First-principles data

At the PBEsol on rescaled r²SCAN geometries level, a free-standing 0.68 nm thick (110) film of Ir (Fm-3m) (5 atomic layers, with 9.5 F atoms/nm² adsorbed in an ordered layer on the top face) (remark: functionals differ widely on its moments) shows a Fermi-level DOS normalized per conductor atom of 1.53 states/(eV atom).
At the r²SCAN on PBEsol geometries level, antisite disorder in RhSi (Pnma, #62) (degree of long-range order η = 0.90, 1 for perfect order, 0 for a random alloy) (remark: a cell changed shape, which a film might not allow) shows a density of states at the Fermi level of 0.32 states/(eV atom) and an energy per atom relative to the perfect crystal of 0.131 eV/atom.
At the PBEsol level, randomly placed Li atoms on Al sites in LiAl (Fd-3m, #227) (12% of Al sites, equivalent to 6.2 per 100 total lattice sites) shows a density of states at the Fermi level of 0.18 states/(eV atom).
According to r2SCAN, a free-standing 0.99 nm thick (110) film of CuAl2 (I4/mcm) (9 atomic layers, both faces Al-terminated and cut 1.35 Å above the next Al layer, with 4.9 N atoms/nm² adsorbed in an ordered layer on the top face) has a Fermi-level DOS normalized per conductor atom of 0.365 states/(eV atom).
According to r²SCAN on rescaled PBEsol geometries, a free-standing 2.94 nm thick (100) film of Pt (Fm-3m, #225) (15 monolayers) has a density of states at the Fermi level of 1.99 states/(eV atom).
At the PBEsol on rescaled r²SCAN geometries level, a free-standing 1.04 nm thick (100) film of RuAl (Pm-3m, #221) (ordered array of 5.6 hydrogen adatoms per nm² on the upper face of 7 atomic layers ending in aluminum on both sides) shows a Fermi-level DOS normalized per conductor atom of 0.653 states/(eV atom).
At the RPBE on rescaled r²SCAN geometries level, a free-standing 0.68 nm thick (110) film of WSi2 (I4/mmm, #139) (thickness: 3 atomic layers, adsorbate: O (ordered, top side only), coverage: 5.6 atoms/nm²) shows a Fermi-level DOS normalized per conductor atom of 0.722 states/(eV atom).
At the LDA on PBEsol geometries level, randomly placed Si atoms on Mo sites in Mo (Im-3m, #229) (N_defects/N_sites = 3.0/100) shows a density of states at the Fermi level of 0.56 states/(eV atom).
At the PBEsol level, randomly placed B atoms on C sites in WC (P-6m2, #187) (24% of C sites, equivalent to 11.8 per 100 total lattice sites) shows a density of states at the Fermi level of 0.29 states/(eV atom).
According to PBEsol + non-self-consistent spin-orbit coupling on rescaled r²SCAN geometries, a free-standing 0.56 nm thick (10-10) film of Pd2Si (P-62m, #189) (7 atomic layers thick, Pd surface and Si subsurface layers on each side, 0.34 Å apart before relaxation) has a density of states at the Fermi level of 0.285 states/(eV atom).
At the PBEsol level, randomly placed O atoms on N sites in Mo2N (I41/amd, #141) (19% of N sites, equivalent to 6.2 per 100 total lattice sites) (remark: the perfect host distorts too; even the perfect host changes shape in PBEsol, so it may not keep this structure) shows a density of states at the Fermi level of 0.68 states/(eV atom).
At the LDA on PBEsol geometries level, randomly placed Zr vacancies in Al3Zr (Pm-3m, #221) (23% of Zr sites, equivalent to 5.8 per 100 total lattice sites) shows a density of states at the Fermi level of 0.33 states/(eV atom).
At the r²SCAN on PBEsol geometries level, randomly placed B atoms on Si sites in CoSi2 (Fm-3m, #225) (4% of Si sites, equivalent to 2.9 per 100 total lattice sites) shows a density of states at the Fermi level of 0.30 states/(eV atom).
According to RPBE on rescaled PBEsol geometries, a free-standing 0.48 nm diameter [100] nanowire of Co (Fm-3m) (6 atoms per repeat) has a density of states at the Fermi level of 0.869 states/(eV atom).
At the RPBE on rescaled r²SCAN geometries level, a free-standing 0.95 nm diameter [110] nanowire of MoSi2 (I4/mmm, #139) (modeled as a periodic Mo8Si16 cell of 24 atoms) (remark: partly reconstructed from the ideal cut; functionals differ widely on its moments) shows a density of states at the Fermi level of 0.765 states/(eV atom).
At the r2SCAN level, a free-standing 1.82 nm thick (110) film of NiAl (Pm-3m, #221) (thickness: 9 atomic layers, adsorbate: O (ordered, top side only), coverage: 8.6 atoms/nm²) shows a Fermi-level DOS normalized per conductor atom of 0.427 states/(eV atom).
According to PBEsol on rescaled r²SCAN geometries, a free-standing 1.23 nm thick (100) film of Ag (Fm-3m) (6 atomic layers) has a density of states at the Fermi level of 0.257 states/(eV atom).
According to LDA on PBEsol geometries, randomly placed B atoms on Si sites in TiSi2 (Fddd, #70) (18% of Si sites, equivalent to 11.9 per 100 total lattice sites) has a density of states at the Fermi level of 0.44 states/(eV atom).
At the RPBE on rescaled r²SCAN geometries level, a free-standing 0.83 nm diameter [100] nanowire of Rh (Fm-3m, #225) (15 atoms per unit cell) (remark: functionals differ widely on its moments) shows a density of states at the Fermi level of 2.02 states/(eV atom).
At the LDA on PBEsol geometries level, randomly placed Al atoms on Nb sites in Al3Nb (I4/mmm, #139) (D0_22 phase, defects on 12% of Nb sites, or 3.1 per 100 total sites) shows a density of states at the Fermi level of 0.24 states/(eV atom).
According to r²SCAN on rescaled PBEsol geometries, a free-standing 1.31 nm diameter [110] nanowire of CoAl (Pm-3m, #221) (modeled as a periodic Al24Co24 cell of 48 atoms) has a density of states at the Fermi level of 0.309 states/(eV atom).
At the PBEsol level, randomly placed Al atoms on Zr sites in ZrN (Fm-3m, #225) (6% of Zr sites, equivalent to 2.9 per 100 total lattice sites) shows a density of states at the Fermi level of 0.33 states/(eV atom).
According to PBEsol, randomly placed interstitial N atoms in W (Im-3m, #229) (N_defects/N_sites = 12.0/100) has a density of states at the Fermi level of 0.55 states/(eV atom).
According to PBEsol, randomly placed Fe atoms on Si sites in FeSi2 (P4/mmm, #123) (9% Si-site defects, equivalent to 6.2 in every 100 lattice sites, spins initialized ferromagnetically) has a density of states at the Fermi level of 0.43 states/(eV atom).
At the r2SCAN level, a free-standing 0.88 nm thick (100) film of CoSi (P213, #198) (16-atomic-layer slab, Co/Si termination on both sides, each cut 0.87 Å above the adjacent Co/Si layer) (remark: magnetic here, unlike the bulk, perhaps spuriously; functionals differ widely on its moments) shows a density of states at the Fermi level of 0.223 states/(eV atom).
At the PBEsol level, randomly placed Zr vacancies in ZrSi2 (Cmcm, #63) (18% of Zr sites, equivalent to 5.9 per 100 total lattice sites) shows a density of states at the Fermi level of 0.29 states/(eV atom).
At the LDA on PBEsol geometries level, randomly placed B atoms on N sites in HfN (Fm-3m, #225) (24% of N sites, equivalent to 12.0 per 100 total lattice sites) shows a density of states at the Fermi level of 0.26 states/(eV atom).
At the PBEsol level, randomly placed Al vacancies in ScAl (Pm-3m) (6.1 per 100 lattice sites, or 12% of the Al sites) shows a density of states at the Fermi level of 0.60 states/(eV atom).
According to LDA on PBEsol geometries, randomly placed Ni atoms on Si sites in NiSi (Pnma, #62) (6% of Si sites, equivalent to 3.1 per 100 total lattice sites) (remark: a cell changed shape, which a film might not allow) has a density of states at the Fermi level of 0.31 states/(eV atom).
According to RPBE on rescaled r²SCAN geometries, a free-standing 1.82 nm thick (100) film of Ta (Im-3m) (11 atomic layers) has a density of states at the Fermi level of 1.20 states/(eV atom).
At the LDA on PBEsol geometries level, amorphous Ru65C35 (melt-quenched) (remark: some light atoms bonded to each other; not fully relaxed; a learned potential made the glass) shows a density of states at the Fermi level of 0.76 states/(eV atom).
At the r2SCAN level, a free-standing 0.58 nm diameter [2-1-10] nanowire of MoP (P-6m2, #187) (modeled as a periodic Mo3P3 cell of 6 atoms) (remark: magnetic here, unlike the bulk, perhaps spuriously; functionals differ widely on its moments; its moments gain little, and may vanish with more k-points; another spin state competes) shows a density of states at the Fermi level of 0.569 states/(eV atom).